DFT results

the MnFe (11-20) surface (space group P-6m2) (d_slab = 7.3 Å) was studied in PBEsol (remark: doubtful), where its work function equals 4.07 eV.
the NbP2 (110) surface (space group C2/m) (d_slab = 9.0 Å) was studied in vdW-DF3-opt2, where its work function equals 5.22 eV.
the AuAl (110) surface (space group P4/nmm) (d_slab = 10.0 Å) was studied in PBEsol, where its work function equals 4.58 eV.
the Co3Zn (10-10) surface (space group R-3m) (d_slab = 6.5 Å) was studied in r2SCAN, where its work function equals 4.53 eV.